Calculations on a Si-for-P substitution (site 1 of 2) in monoclinic Al3 As3 Ga2 In1 P3 (Cm) (substitution level 1/9) with DFT (PBEsol) yield a substitution energy of 1.9 eV. With DFT (r2SCAN), we obtain for As substituting for Pb in Sn2PbSi (P21/m) (1 in 8) (remark: doubtful) a substitution energy of -0.2 eV. With DFT (LDA), we obtain for a Cl-for-Se substitution (site 1 of 3) in nevskite (bismuth monoselenide) (P-3m1) (substitution level 1/18) (remark: doubtful: it includes the strain energy of another functional's geometry) a substitution energy of -0.3 eV. Calculations on a Sb-for-Cd substitution in monoclinic Cd1 O3 S1 Zn3 (Pm) ((001) biaxial strain ε_∥ = +1.5% (ordered-cell indexing), 1 of 4 sublattice sites) with PET-OMat-S (machine-learned potential) yield a substitution energy of 0.8 eV. Calculations on a Cd-for-Al substitution in rhombohedral InGa2AlO6 (indium gallium aluminum oxide) (R3) (substitution level 1/4) with DFT (PBE) yield a substitution energy of 7.0 eV. Calculations on a substitutional Al dopant in cubic elemental silicon (Si) (Ia-3) (substitution level 1/32) with MS2 (remark: doubtful: it includes the strain energy of another functional's geometry) yield a substitution energy of 0.6 eV. Calculations on a Si-for-Sb substitution in CuPt-ordered InAs0.5Sb0.5 (substitution level 1/7) with DFT (PBEsol) yield a substitution energy of 0.9 eV. Calculations on a P-for-S substitution in rhombohedral calcium monosulfide (CaS) (R-3m) ((111)-oriented, in-plane biaxial strain of +1.2%, 1 of 16 sites doped) with DFT (PBE) yield a substitution energy of 3.3 eV. Calculations on a K-for-Sr substitution in orthorhombic SrCuO2 (strontium copper oxide) (Cmcm) (substitution level 1/8) with DFT (r2SCAN) (remark: doubtful: it includes the strain energy of another functional's geometry) yield a substitution energy of 3.0 eV. Calculations on a vanadium-for-W substitution in tetragonal Ti-W-Al compound TiWAl6 (P4/mmm) (substitution level 1/4) with DFT (PBEsol) yield a substitution energy of -0.7 eV. Calculations on a Ga-for-Si substitution (site 3 of 4) in monoclinic ordered Sn0.1Si0.4Ge0.5 (Cm) (substitution level 1/12) with MACE-MPA-0 (machine-learned potential) yield a substitution energy of 0.0 eV. Calculations on an As-for-Ge substitution (site 3 of 6) in monoclinic ordered Si0.5Ge0.5 (Cm) (substitution level 1/18) with MACE-MPA-0 (machine-learned potential) yield a substitution energy of 0.0 eV. Calculations on a P-for-Si substitution (site 2 of 5) in trigonal SnSi5 (tin silicide) (P3m1) (substitution level 1/20) with MACE-MPA-0 (machine-learned potential) yield a substitution energy of 0.1 eV. With PBE+D3(BJ), we obtain for a Br-for-S substitution (site 5 of 6) in monoclinic Mo4 S6 Se1 Te1 (Pm) (substitution level 1/12) a substitution energy of 1.4 eV. With PBE+D3(BJ), we obtain for Te substituting for S (next to 3 Mo) in MoVS4 (P-6m2) (1 in 16) a substitution energy of 1.2 eV. Calculations on a Br-for-S substitution in hexagonal S2 Se2 Ta1 W1 (P-6m2) (substitution level 1/8) with PBE+D3(BJ) yield a substitution energy of 1.3 eV. Calculations on Ta substituting for Mo in TiMo3 (Pm-3n) (1 in 24) with PET-OMat-S (machine-learned potential) yield a substitution energy of 0.0 eV. With MACE-MPA-0 (machine-learned potential), we obtain for a Pb-for-In substitution (site 1 of 2) in orthorhombic InSc2N3 (indium scandium nitride) (Amm2) (substitution level 1/4) a substitution energy of 2.0 eV. Calculations on Sn substituting for Ga in GaAlNP (P3m1) (1 in 9) with DFT (PBE) (remark: doubtful: it includes the strain energy of another functional's geometry) yield a substitution energy of 2.0 eV. Calculations on a Sb-for-Mg substitution (next to 1 S and 3 Se) in trigonal Mg3 S1 Se1 Te1 (P3m1) (substitution level 1/12) with MACE-MPA-0 (machine-learned potential) yield a substitution energy of 3.6 eV. Calculations on a Br-for-S substitution (next to 3 W) in hexagonal NbWS4 (niobium tungsten sulfide) (P-6m2) (substitution level 1/16) with DFT (r2SCAN) (remark: doubtful: it includes the strain energy of another functional's geometry) yield a substitution energy of 1.2 eV. With PBE+D3(BJ), we obtain for Cl substituting for S (site 1 of 7) in W4S7Se (P3m1) (1 in 28) a substitution energy of 1.7 eV. Calculations on a Sb-for-Se substitution in rhombohedral ordered SnS0.5Se0.5 (R-3m) (substitution level 1/7) with DFT (LDA) (remark: doubtful) yield a substitution energy of 1.1 eV. With DFT (PBEsol), we obtain for a Si-for-B substitution (site 1 of 3) in rhombohedral Al2 B3 N5 (R3m) (substitution level 1/12) a substitution energy of 1.4 eV. Calculations on an Al-for-Hg substitution in orthorhombic Mg-Hg compound Mg2Hg (Pnma) (substitution level 1/8) with DFT (PBEsol) yield a substitution energy of 1.0 eV. With MACE-MPA-0 (machine-learned potential), we obtain for a Sn-for-Ge substitution in a sheet of Al2 Ge1 I2 Pb1 (substitution level 1/4) a substitution energy of -0.1 eV. Calculations on Pb substituting for Sc in AuScO2 (R-3m) (1 in 7) with DFT (PBE) (remark: doubtful: it includes the strain energy of another functional's geometry) yield a substitution energy of 7.4 eV. Calculations on Pt substituting for Ru in RuCo3GeSi3 (R3) (1 in 4) with SevenNet-l3i5 (machine-learned potential) yield a substitution energy of 0.1 eV. Calculations on a Bi-for-Ge substitution (next to 3 Se and 3 Te) in monoclinic Ge3 S1 Se1 Te1 (Cm) ((11-20)-oriented, in-plane biaxial strain of -1.5%, 1 of 12 sites doped) with DFT (PBE) yield a substitution energy of 0.7 eV. Calculations on a Pd-for-Pt substitution in L10 NiPt (substitution level 1/16) with PET-OMat-S (machine-learned potential) yield a substitution energy of 0.2 eV. Calculations on a Te-for-As substitution (site 2 of 2) in orthorhombic ordered GaSb0.5As0.5 (Pmm2) (substitution level 1/6) with RPBE (remark: doubtful: it includes the strain energy of another functional's geometry) yield a substitution energy of 0.4 eV. Calculations on Rb substituting for K in KMgH3 (Pm-3m) (1 in 8) with PBE+D3 (remark: doubtful: it includes the strain energy of another functional's geometry) yield a substitution energy of -0.5 eV.